When Si on C's site in 4H-SiC [P63mc] (in its lowest form at each charge) is calculated with HSE06 (remark: not checked against measurements), the relaxation volume in charge state 0 is 15.5 Å³, the strain derivative of the formation energy in charge state 0 under tensile biaxial strain in the (001) plane is -402 meV/% and the slope of defect formation energy vs. axial tensile strain, uniaxial stress in the [100] direction, q = 0 is -159 meV/%.

When the As–B complex (AsSi–BSi) in diamond cubic elemental silicon (charge-state-specific ground-state geometry) is calculated with r²SCAN, the relaxation volume in charge state 0 is -15.2 Å³, the strain derivative of the formation energy in charge state 0 under tensile biaxial strain in the (001) plane is 116 meV/%, the lowest slope of formation energy vs. tensile strain among defect orientations, uniaxial stress along [110], charge 0 is 52 meV/% and the dE_f/dε for uniaxial stress ∥ [110] (ε > 0 in tension, q = 0, max. over orientations) is 57 meV/%.